Calculated properties

Calculations on an O atom (bonded to 1 In and 2 Zn; to 1 In and 3 Zn without the defect; 3.05 Å from the defect) at an O vacancy holding one H (charge +1; as H on metal; the missing O was bonded to 1 In and 3 Zn; nearest metals In at 2.0 Å, Zn at 2.1 Å, Zn at 2.3 Å, Zn at 3.1 Å and Zn at 3.2 Å) in amorphous In-Zn mixed oxide with a molar In-to-Zn ratio of 1:5 with r2SCAN meta-GGA (remark: not checked against measurements; a learned potential made the glass; without the cell's charged background, about 0.2 eV higher per unit of positive charge; with the core hole its sign may differ) yield an initial-state O 1s binding-energy shift (relative to its element's mean in the defect-free film) of -0.13 eV and an initial-state O 1s binding-energy shift (relative to the same atom without the defect) of -0.03 eV.
With r2SCAN meta-GGA, we obtain for an O atom (bonded to 4 In; 3.29 Å from the defect) at interstitial H (charge -1; as a hydroxyl; nearest metals In at 2.5 Å, In at 2.5 Å, In at 2.6 Å, In at 2.9 Å and In at 2.9 Å) in amorphous In-Zn mixed oxide with a molar In-to-Zn ratio of 5:1 (remark: not checked against measurements; a learned potential made the glass; the structure isn't a minimum in HSE06; it may ionize in a larger cell; metals trap two of the electrons, and in HSE06 such forms are almost never as stable as charge +1; includes a lasting rearrangement of the glass; without the cell's charged background, about 0.2 eV higher per unit of positive charge; with the core hole its sign may differ) an initial-state O 1s binding-energy shift (relative to its element's mean in the defect-free film) of 0.60 eV and an initial-state O 1s binding-energy shift (relative to the same atom without the defect) of 0.00 eV.